First-principles data

Compound  Case  Theory  Remark  Reaction threshold energy from thermochemistry at 0 K [eV]
the gas-phase ion-pair formation e⁻ + iPrNH2 → CH3CHNH2⁺ + CH3⁻ + e⁻  parent molecule: isopropylamine  CCSD(T)//ωB97X-D3(BJ)  not checked against measurements  9.13
I-loss channel forming SbI₂⁻ in DEA to gaseous SbI₃  -  r2SCAN-D4//ωB97X-D3(BJ)  not checked against measurements; a ground state's spin is unsure  -0.15
polar dissociation of an isolated SiBrI₃ molecule to SiI₃⁺ and Br⁻ by electron impact  -  ωB97M-V//ωB97X-D3(BJ)  not checked against measurements  7.55
F⁺ fragment ion production via e⁻ + CF₂Br₂ → CFBr₂ + F⁺ + 2e⁻ in the gas phase  -  B2GP-PLYP-D3(BJ)//ωB97X-D3(BJ)  this method's mean absolute error is over its lab check's limit  22.10
dissociative electron attachment to gas-phase W(CF₃)Cl₅ yielding Cl⁻ and W(CF₃)Cl₄  -  B2GP-PLYP-D3(BJ)//ωB97X-D3(BJ)  not checked against measurements  -1.14
Cl⁺ fragment ion production via e⁻ + C₂H₅Cl → C₂H₅ + Cl⁺ + 2e⁻ in the gas phase  parent molecule: chloroethane  r2SCAN-D4//ωB97X-D3(BJ)  -  16.44
the gas-phase dissociative electron attachment e⁻ + FeH2(CO)4 → FeH(CO)4⁻ + H  -  B2GP-PLYP-D3(BJ)//ωB97X-D3(BJ)  not checked against measurements; the double hybrid and the other functionals disagree  -1.38
gas-phase dissociative electron attachment e⁻ + VCp → V⁻ + Cp  -  PBE0-D3(BJ)//ωB97X-D3(BJ)  not checked against measurements  3.12
the gas-phase ion-pair formation e⁻ + HNO → NO⁺ + H⁻ + e⁻  -  r2SCAN-D4//ωB97X-D3(BJ)  not checked against measurements  10.79
dissociative electron attachment to gas-phase GeH₃(SiH₃) yielding H⁻ and GeH₂(SiH₃)  -  CCSD(T)//ωB97X-D3(BJ)  not checked against measurements  2.76
the gas-phase dissociative electron attachment e⁻ + [AlMe2Cl]2 → AlMe2Cl⁻ + AlMe2Cl  -  B2GP-PLYP-D3(BJ)//ωB97X-D3(BJ)  not checked against measurements  1.05
gas-phase dissociative electron attachment e⁻ + Ge(OH)(hfac) → Ge(OH) + hfac⁻  hfac: hexafluoroacetylacetonato  r2SCAN-D4//ωB97X-D3(BJ)  not checked against measurements  0.19
gas-phase dissociative electron attachment e⁻ + Ta(O)H(OiPr)2 → TaO(OiPr)2⁻ + H  -  r2SCAN-D4//ωB97X-D3(BJ)  not checked against measurements  2.58
H⁺ fragment ion production via e⁻ + (SiH₃)₂O → SiH₂(OSiH₃) + H⁺ + 2e⁻ in the gas phase  -  PBE0-D3(BJ)//ωB97X-D3(BJ)  not checked against measurements  17.37
gas-phase dissociative electron attachment e⁻ + SiMeBr3 → SiBr3⁻ + CH3  -  PBE0-D3(BJ)//ωB97X-D3(BJ)  not checked against measurements  0.70
the gas-phase dissociative ionization e⁻ + BCl(OtBu) → BCl⁺ + OtBu + 2 e⁻  -  r2SCAN-D4//ωB97X-D3(BJ)  not checked against measurements  13.98
gas-phase dissociative electron attachment e⁻ + TaCl4(OSiMe3) → TaCl4⁻ + OSiMe3  -  B2GP-PLYP-D3(BJ)//ωB97X-D3(BJ)  not checked against measurements; a ground state's spin is unsure  3.44
Cl-loss channel forming TiHCl₂⁻ in DEA to gaseous TiHCl₃  -  CCSD(T)//ωB97X-D3(BJ)  not checked against measurements; a large triples correction  2.59
gas-phase dissociative electron attachment e⁻ + TiMeF2 → TiF2⁻ + CH3  -  r2SCAN-D4//ωB97X-D3(BJ)  not checked against measurements  1.86
CF₃⁺ + Sb(CF₃) + 2e⁻ fragmentation channel of gas-phase Sb(CF₃)₂ under electron impact  -  B2GP-PLYP-D3(BJ)//ωB97X-D3(BJ)  not checked against measurements  11.16
gas-phase dissociative ionization e⁻ + Hf(OMe)2 → Hf(OMe) + OCH3⁺ (rearranged) + 2 e⁻  -  B2GP-PLYP-D3(BJ)//ωB97X-D3(BJ)  not checked against measurements  12.48
the gas-phase ion-pair formation e⁻ + Cu(O2CH) → Cu⁺ + O2CH⁻ + e⁻  -  CCSD(T)//ωB97X-D3(BJ)  not checked against measurements  8.03
gas-phase ion-pair formation e⁻ + PH2(NHMe) → PH2⁻ + NHMe⁺ (rearranged) + e⁻  -  r2SCAN-D4//ωB97X-D3(BJ)  not checked against measurements  7.82
the gas-phase dissociative ionization e⁻ + SnMe2(NMe2) → SnMe(NMe2) + CH3⁺ + 2 e⁻  -  B2GP-PLYP-D3(BJ)//ωB97X-D3(BJ)  not checked against measurements  10.88
gas-phase electron-impact dissociative ionization e + SiO(OH) → Si(OH)⁺ + O + 2e  -  r2SCAN-D4//ωB97X-D3(BJ)  not checked against measurements  12.72
gas-phase dissociative electron attachment e⁻ + BF3(SMe2) → BF2(SMe2)⁻ (as loosely held pieces) + F  -  B2GP-PLYP-D3(BJ)//ωB97X-D3(BJ)  not checked against measurements  6.32
gas-phase dissociative ionization e⁻ + SiCpMe2 → SiMe2⁺ + Cp + 2 e⁻  -  r2SCAN-D4//ωB97X-D3(BJ)  not checked against measurements  9.65
polar dissociation of an isolated MnCl(CO) molecule to Mn(CO)⁺ and Cl⁻ by electron impact  -  B2GP-PLYP-D3(BJ)//ωB97X-D3(BJ)  not checked against measurements; spin-contaminated  7.03
polar dissociation of an isolated YCl₃(CO) molecule to YCl₂(CO)⁺ and Cl⁻ by electron impact  -  B2GP-PLYP-D3(BJ)//ωB97X-D3(BJ)  not checked against measurements  8.10
gas-phase dissociative electron attachment e⁻ + SiMeCl2 → SiMeCl⁻ + Cl  -  PBE0-D3(BJ)//ωB97X-D3(BJ)  not checked against measurements  2.59
gas-phase ion-pair formation e⁻ + Se(OEt) → Se⁻ + OEt⁺ (rearranged) + e⁻  -  PBE0-D3(BJ)//ωB97X-D3(BJ)  not checked against measurements  6.72
gas-phase DEA channel WO₂(OH) + e⁻ → WO₂⁻ + OH  -  ωB97M-V//ωB97X-D3(BJ)  not checked against measurements  3.14